{"formula": "SnGe4", "sg": "R3m", "xc": "DFT-r2SCAN", "formation energy per atom [eV/atom]": 0.05}